r2SCAN ΔSCF gives a Ga atom (with a share of the trapped electrons; neighbours O at 1.89 and 1.95 Å; H at 1.62 Å; nearest metal In at 2.61 Å; 1.59 Å from the defect) at an O vacancy holding one H (charge -1; as H on metal; the missing O was bonded to 1 In, 1 Ga and 1 Zn; nearest metals In at 1.5 Å, Ga at 1.6 Å, Ga at 2.6 Å, Ga at 3.5 Å and Ga at 3.6 Å) in amorphous InGaZnO4 (remark: not checked against measurements; a learned potential made the glass; the structure isn't a minimum in HSE06; metals trap two of the electrons, and in HSE06 such forms are almost never as stable as charge +1; without the cell's charged background, about 0.2 eV higher per unit of positive charge) a Ga 2p core-level shift (CLS) from the mean Ga binding energy in the pristine film of -0.56 eV.